Simulation summary

MnSc$_{2}$C$_{2}$(010) (C2/m, no. 12), 9.3 Å thick film; DFT (r2SCAN); ⟨d$_{NN}$⟩: 1.992 angstrom; geometric slab thickness excluding atomic radii: 7.116 angstrom; separation of the closest pair of atoms: 1.793 angstrom
ordered Hf$_{0.75}$Zr$_{0.25}$Fe(110) (P4/mmm, no. 123), 8.8 Å thick film; DFT (PBEsol); spin polarization P close to the Fermi level: -47.11 %; largest atomic spin magnetic moment: 1.039 μB